Computed values

RPBE//r2SCAN+rVV10 gives the etch step (*O)3Si(OH) + HF(g) + H2O(g) → (*O)2SiF(OH) + *OH + H2O(g) (HF breaking the Si-O back bond, with H2O as the proton's relay) on a-SiO2 with a free-OH surface coverage of 1.4 groups/nm² (at the Si that starts bonded to O at 1.62, O at 1.64, O at 1.64 and O at 1.66 Å, whose 1.66 Å bond breaks, 1.45 nm² cell) (remark: not checked against measurements; one patch of a glass that a learned potential made; one site of one small amorphous model; the surface is metastable, as it has a lower form) a pre-reaction coadsorption energy of the two molecules (negative values indicate binding) of -0.50 eV, a ΣE(isolated products) − ΣE(isolated reactants) of -1.62 eV, an overall reaction energy at the best site identified (reactants and products both separated) of -1.67 eV, a reaction energy from separated reactants to adsorbed products of -1.90 eV and a desorption energy of the gas-phase product of 0.29 eV.
r²SCAN gives an extra Co atom in amorphous Si4O5N2 (charge +1, mean over cells) (remark: not checked against measurements; a learned potential made the glass) an Em for migration 10 Å away from the lowest-energy site of 1.70 eV.
rev-vdW-DF2//r2SCAN+rVV10 gives B2H6/aminated m-HfO2(001) (3.8 μ-NH2 and 3.8 μ-OH per nm²) (coverage 0.95 per nm², intact) (remark: not checked against measurements; the surface is metastable, as it has a lower form) an E_ads (negative for stable adsorption) of -0.35 eV.
r2SCAN molecular dynamics gives one impact of a neutral 25 eV Ar atom on H-covered Si(110) with one H adsorbed on each first-layer Si atom (incident along the normal, on a line that passes 1.30 Å from H 1.2 Å above the top and 1.31 Å from Si at the top, slab at 0 K) (remark: one trajectory, not a mean) an end-of-run kinetic energy of the non-escaping atoms at t = 435 fs of 6.92 eV, a potential energy change at the end of the simulation (435 fs) of 11.26 eV and an energy extracted by the damping forces emulating the rest of the solid over the whole 435 fs run of 4.92 eV.
GGA-PBEsol predicts that Ru migration along the Σ5 (310)[001] symmetric tilt grain boundary in fcc Cu (remark: the same calculation in r2SCAN missed its lab check) has a relative energy of substitutional Ru, referenced to the most stable Ru state there of 0.00 eV, an energy of the Ru_Cu–V_Cu pair relative to the most stable Ru state there of 0.75 eV and an energy penalty for Ru as an interstitial or interstitialcy relative to its most stable state there of 0.32 eV.
harmonic transition-state theory on r2SCAN+rVV10//rev-vdW-DF2 gives the reaction N2H4* → NH2NH* + H* on Mo(321) precovered with 3.0 (CH3)3CN per nm² (1.67 nm² cell) (remark: the same calculation in rev-vdW-DF2 missed its lab check on clean surfaces' barriers; the layer rearranges into a lower form than its reference; the layer has a lower arrangement that the search missed; the search may have missed a lower arrangement of the layer) a log10(k_rev/s⁻¹) at 300 °C, per site at unit coverages of -1.2.
RPBE predicts that interstitial B at the Σ5 (310)[001] symmetric tilt grain boundary in CsCl-type NiAl (one B atom per 0.52 nm² of boundary, pulled along its normal at 0 K with the lateral lattice held, 112-site bicrystal 5.7 Å across at its narrowest with boundaries 13 Å apart, strain counted from the clean bicrystal's length, tension positive) (remark: not fully relaxed) has a normal stress at 18.75% elongation of 13.4 GPa, a normal stress at 19.5% elongation of 13.5 GPa and a normal stress at 21% elongation of 13.5 GPa.
r²SCAN predicts that an O atom (bonded to 1 In, 1 Ga and 1 Zn at 1.82 to 2.13 Å) in amorphous multicomponent oxide with In, Ga and Zn cations in a mole ratio of 2:1:3 (defect-free, quenched sample 5) (remark: such values missed their lab check; a learned potential made the glass) has a ¹⁷O NMR quadrupolar coupling parameter C_Q of 4.33 MHz and an EFG asymmetry parameter η of 0.63.
PBEsol + Kubo-Greenwood gives randomly placed Zn atoms on Al sites in Al3Sc (Pm-3m) (5.8 per 100 lattice sites, or 8% of the Al sites, atoms at rest, averaged over directions) (remark: the extrapolation to zero broadening is over 20% unsure) a ρ_res of 6.2 μΩ-cm and a residual electrical resistivity normalized by defect concentration of 1.1 μΩ cm per % of sites.
r2SCAN molecular dynamics predicts that the recoil ejection of Al from the surface of fluorinated α-Al2O3(0001) (15.3 bridging F nm⁻²) (kick along the outward normal to the Al atom, which has 6 Al-O bonds to the surface and lies 2.89 Å below the highest atom, 1.37 nm² cell at 0 K, one trajectory after a recoil of 16.96 eV, the departing fragment being the kicked atoms with any ligands that hung on them, less any that have broken away) has a μ of the departing fragment within its integration spheres at 4.99 fs of 0.00 μ_B, a μ of the departing fragment within its integration spheres at 10.42 fs of 0.00 μ_B, a μ of the departing fragment within its integration spheres at 15.25 fs of 0.00 μ_B, a μ of the departing fragment within its integration spheres at 21.46 fs of 0.00 μ_B, a μ of the departing fragment within its integration spheres at 28.59 fs of 0.00 μ_B and a μ of the departing fragment within its integration spheres at 36.37 fs of 0.00 μ_B.
PBEsol ΔSCF on r2SCAN+rVV10 geometries gives a surface Si atom (bonded to 4 N; 0.6 Å below the adsorbate-free surface's top heavy atom) beside intact adsorbed aniline on bare (10-10) face of beta-Si3N4 (coverage 0.76 per nm²) (remark: its lab check passed, but had no case like this; at best metastable, as a reacted form is lower; a bond of the surface opens) a Si 2p3/2 core ionization energy (relative to the vacuum level of the surface with no adsorbate, calibrated using one experimental peak) of 108.24 eV and a Si 2p3/2 relative binding energy (substrate line set to zero) of 0.97 eV.
HSE06 at r2SCAN's lattice gives O on the P site paired with an In-site vacancy in InP (charge -2, C3v symmetry, local vibrational mode: the 2nd highest of 2, in a phonon gap) (remark: its lab check passed, but had no case like this; the cell may be too small) a vibrational wavenumber in the harmonic approximation using a cell with 64 sites and a single k point of 245 1/cm.
HISS predicts that N on the C site paired with a Si-site vacancy in 4H-SiC (No. 186) (on the hexagonal site of C and the quasi-cubic site of Si, net spin 2 μB at charge -1 and 1 μB at charge -2) (remark: this method missed its lab check) has a (−/2−) level relative to the valence band maximum of 2.64 eV and a (−/2−) level's depth below the conduction band minimum of 1.04 eV.
HSE06 on r2SCAN geometries predicts that an O atom (neighbours Ga at 1.86 Å (which has 4 O), Ga at 1.88 Å (4 O), Ga at 1.91 Å (4 O); 3.26 Å from the defect) at an O vacancy holding one H (charge +1; as H on metal; the missing O was bonded to 3 Ga; nearest metals Ga at 1.9 Å, Ga at 2.1 Å, Ga at 2.1 Å, Ga at 3.0 Å and Ga at 3.2 Å) in amorphous Ga2O3 (remark: such values missed their lab check; a learned potential made the glass) has a ¹⁷O NMR quadrupolar coupling parameter C_Q of 6.39 MHz and an EFG asymmetry parameter η of 0.33.
rev-vdW-DF2 gives HCOOH/Ir(111) with 1.2 EtCp nm⁻² preadsorbed (1.61 nm² cell) a net adsorbate charge (Bader partitioning of the electron density) of -0.04 e, an adsorption-induced work function change of -0.23 eV and an ω_max of the adsorbate (harmonic) of 2972 1/cm.
optB88-vdW on rev-vdW-DF2 geometries predicts that an ordered monolayer of the thiol C18H38S (R-SH → RS* + H*, R = octadecyl, H* on a surface anion) on unfunctionalized RuO2(110) (5.1 molecules per nm², 2 per cell) (remark: not checked against measurements; r2SCAN+rVV10's magnetism here may be an artefact; without spin, though the layer may be magnetic) has an energy change per molecule on reaction of the gas with the uncoated surface (negative if energy is released) of -3.84 eV.